Formula	Space group	Case	Functional	Remark	Result
Cd₂Hg₂ZnS₅	I4̄m2	-	SevenNet-l3i5+D3(BJ) (machine-learned potential)	-	bulk modulus 60 GPa
Ca₂Ir₄ZnP₃	P4̄m2	neutral zinc antisite on the phosphorus site (ZnP) (5-fold site), 30-atom host supercell, chemical potentials taken from the elemental phases	SevenNet-l3i5 (machine-learned potential)	-	formation energy 1.3 eV
Zn₈S₃Te₅	Pm	-	HSE06	-	calculated widest gap near the Fermi level 1.469 eV; calculated gap between filled and empty levels 1.469 eV
SrO₂	Cmcm	lutetium dopant on a strontium site (LuSr), 1/12 substitution	r2SCAN	-	net spin moment of the cell 1 μB; largest spin moment on one atom 0.488 μB
HfPt₃S₂Se₆	Cm	neutral selenium vacancy (VSe) (site 4 of 6), 24-atom host supercell, chemical potentials taken from the elemental phases	HSE06+D3(BJ)	doubtful: it includes the strain energy of another functional's geometry	formation energy 2.6 eV
ScRuRh2B	P4/mmm	neutral Ru vacancy, 30-atom cell	r²SCAN+rVV10	-	density of states within about 0.4 eV of the Fermi level 0.604 states/eV per atom
BeAg₂SnSe₄	I4̄	-	HSE06	-	lattice constant a 6.001 Å; lattice constant c 10.93 Å
Ti₈Ir₂Ga	C2/m	-	PBEsol	-	lowest optical phonon at the zone centre (negative if imaginary) 97.56 cm⁻¹
Sn₂Ge₃SeTe₄ (112̄0) surface	R3m	8.7 Å slab	PBEsol	-	electron affinity 4.1 eV
Hf₄CuZn₃ (1 1 0) surface	P4/mmm	6.8 Å slab	BEEF-vdW	doubtful	density of states within about 0.2 eV of the Fermi level 1.058 states/eV per atom
Ga₂Ti₂O₇	P2₁/c	-	MACE-MPA-0 (machine-learned potential)	-	lowest optical phonon at the zone centre (negative if imaginary) 53.65 cm⁻¹
Fr₂KAgF₆	Fm3̄m	neutral native fluorine interstitial (Fᵢ), periodic cell with 30 atoms	HSE06	doubtful: the cells may differ in a second way, such as a distortion that only some of them made, so their differences needn't come from the stated change	density of states within about 0.4 eV of the Fermi level 0.391 states/eV per atom